{"compound": "charge-compensated Gd/Ga co-doped polar orthorhombic ZrO₂ (Pca2_1) with Gd on 3.12% and Ga on 3.12% of cation sites and vacancies on 1.56% of O sites", "system": "zero stress, one Zr₃₀GdGaO₆₃ SQS supercell, coherent switching, oxygen moving across the cation planes, Pbcm pathway", "method": "HSE06 on r²SCAN+rVV10 geometries", "remark": "4f levels left out", "theoretical band gap E_g (at the transition state) [eV]": 5.0}
{"compound": "Sr-doped polar orthorhombic ZrO₂ (Pca2₁) with Sr on 3.12% of cation sites and charge-compensating vacancies on 1.56% of O sites", "system": "(111) film, +2% biaxial strain, Zr₃₁SrO₆₃ SQS cell, homogeneous polarization switching via Pbcm with O crossing the cation planes", "method": "HSE06 on r²SCAN+rVV10 geometries", "theoretical band gap E_g (at the transition state) [eV]": 4.9}
{"compound": "monoclinic (P21/c) HfO2 with Mg on 3.12% of the cation sites and compensating vacancies on 1.56% of the O sites", "system": "clamped to the polar phase's (001) plane at -1% biaxial strain, in its own lowest orientation, one quasi-random Hf31MgO63 cell", "method": "HSE06 on r²SCAN+rVV10 geometries", "remark": "not checked against measurements", "theoretical band gap E_g (counting any defect levels) [eV]": 5.6}
{"compound": "antipolar Pbca phase of HfO₂ with 9.38% Ce substitution on the cation sublattice", "system": "fully relaxed Hf₂₉Ce₃O₆₄ supercell, one special quasi-random structure", "method": "r²SCAN+rVV10", "remark": "not checked against measurements", "theoretical band gap E_g (counting any defect levels) [eV]": 2.5}
{"compound": "wurtzite-type Al₀.₆₇Sc₀.₃₃N with yttrium substituted on 8.33% of the cation sites", "system": "(0001) film, +1% epitaxial strain, one Al₂₈Sc₁₆Y₄N₄₈ SQS supercell", "method": "GGA-PBEsol", "remark": "the same calculation in HSE06 missed its lab check", "theoretical band gap E_g (counting any defect levels) [eV]": 2.9}
{"compound": "GaN in the flat-layer P6_3/mmc-type hexagonal structure (planarity imposed), cation sites 12.5% occupied by Ti and 4.17% vacant for charge neutrality", "system": "fully relaxed Ga₄₀Ti₆N₄₈ supercell, one special quasi-random structure", "method": "HSE06 on r²SCAN+rVV10 geometries", "remark": "this method missed its lab check", "theoretical band gap E_g (counting any defect levels) [eV]": 2.7}
{"compound": "anatase TiO2 with 1 Ga for Ti and 1 Cl for O in 8 formula units", "system": "lowest arrangement found, stress-free, space group P1", "method": "HSE06 on r²SCAN+rVV10 geometries", "remark": "not checked against measurements", "theoretical band gap E_g [eV]": 4.0}
{"compound": "Gd/Nb-codoped ZrO₂ in the antipolar Pbca phase, 3.12 cation% Gd and 3.12 cation% Nb", "system": "fully relaxed Zr₃₀GdNbO₆₄ supercell, one special quasi-random structure", "method": "r²SCAN+rVV10", "remark": "not checked against measurements; 4f levels left out", "theoretical band gap E_g (counting any defect levels) [eV]": 3.6}
{"compound": "wurtzite GaN with Yb on 16.7% of the cation sites", "system": "stress-free, one quasi-random Ga40Yb8N48 cell", "method": "r²SCAN", "remark": "the same calculation in HSE06 missed its lab check; 4f levels left out", "theoretical band gap E_g (counting any defect levels) [eV]": 2.4}
{"compound": "ZrO₂:Si (Pca2₁, Si on 6.25% of cation sites)", "system": "lattice-matched to the polar phase's (111) plane under +1% biaxial strain, own minimum-energy orientation, cation disorder from a single Zr₃₀Si₂O₆₄ SQS", "method": "DFT-LDA", "remark": "not checked against measurements; the best-oriented polar phase is strongly distorted", "theoretical band gap E_g (counting any defect levels) [eV]": 3.7}
{"compound": "orthorhombic antipolar polymorph of HfO₂ with Pbca symmetry", "system": "-1% biaxial strain relative to the polar phase's (101) plane, lowest-energy orientation for this phase", "method": "DFT-LDA", "remark": "not checked against measurements", "theoretical band gap E_g [eV]": 4.3}
{"compound": "rocksalt-structured GaN with substitutional Lu at a cation fraction of 16.7%", "system": "fully relaxed Ga₄₀Lu₈N₄₈ supercell, one special quasi-random structure", "method": "HSE06 on r²SCAN+rVV10 geometries", "remark": "this method missed its lab check", "theoretical band gap E_g (counting any defect levels) [eV]": 2.3}
{"compound": "TiO₂ (brookite, 1 Ce in place of Ti per 8 f.u. cell)", "system": "stress-free P1 structure", "method": "HSE06 on r²SCAN+rVV10 geometries", "remark": "not checked against measurements; the brookite cell's phonons weren't tested", "theoretical band gap E_g [eV]": 3.9}
{"compound": "rocksalt-structured Al₀.₈₃Sc₀.₁₇N with substitutional La at a cation fraction of 2.08%", "system": "fully relaxed Al₃₉Sc₈LaN₄₈ supercell, one special quasi-random structure", "method": "HSE06 on r²SCAN+rVV10 geometries", "remark": "this method missed its lab check", "theoretical band gap E_g (counting any defect levels) [eV]": 2.7}
{"compound": "antipolar Pbca Hf₀.₅Zr₀.₅O₂ with a cation-site Ge fraction of 6.25% and an uncompensated O-site vacancy fraction of 1.56%", "system": "fully relaxed Hf₁₅Zr₁₅Ge₂O₆₃ supercell, one special quasi-random structure", "method": "HSE06 on r²SCAN+rVV10 geometries", "remark": "not checked against measurements", "theoretical band gap E_g (counting any defect levels) [eV]": 4.0}
{"compound": "t-phase (P42/nmc) Hf₀.₅Zr₀.₅O₂ with Y and Ge dopants on 6.25% and 3.12% of the cation sites and compensating vacancies on 1.56% of the O sublattice", "system": "fully relaxed Zr₁₅Hf₁₄Y₂GeO₆₃ supercell, one special quasi-random structure", "method": "HSE", "remark": "not checked against measurements", "theoretical band gap E_g (counting any defect levels) [eV]": 5.8}